DFT results

At the DFT (LDA) level, trigonal Co₂Si₂Ge (No. 164) (fixed Co₂Ga₂Ge cell) shows a density of states within about 0.2 eV of the Fermi level of 0.381 states/eV per atom.
According to DFT-HSE06, tetragonal PbCd₄SeTe₄ (No. 139) has a density of states within about 0.2 eV of the Fermi level of 0.249 states/eV per atom.
According to DFT-r2SCAN, orthorhombic Ag₂In (No. 63) (-0.75% isotropic strain within the (001) plane) has a density of states within about 0.2 eV of the Fermi level of 0.269 states/eV per atom, an energy relative to the unstrained cell of 0.681 meV/atom and a mean in-plane stress, positive in tension of -0.842 GPa.
According to DFT-PBEsol, hexagonal LaAuAs (No. 194) has a density of states within about 0.2 eV of the Fermi level of 0.873 states/eV per atom, a shear modulus (Hill average) of 41.73 GPa, a Young's modulus (Hill average) of 108.9 GPa, an elastic constant C11 of 170.8 GPa, an elastic constant C12 of 80.34 GPa and an elastic constant C13 of 65.68 GPa.